Simulation summary

Task: estimate the HSE06 result for V_O near the m-HfO2(001)/a-SiO2 interface (0.2 Å into the monoclinic HfO2 from interface 1, at a site bonded to 2 Hf + 1 Si) (remark: one site in one model; the defect moves or rebonds away from this site; this method missed its lab check).
Answer: CTL (+2/0) relative to the m-HfO2 VBM 4.54 eV, depth of the (+2/0) transition level below the m-HfO2 conduction-band edge 1.14 eV, (+2/0) charge transition level above the a-SiO2 VBM 5.08 eV and (+2/0) charge transition level below the CBM of amorphous SiO2 2.39 eV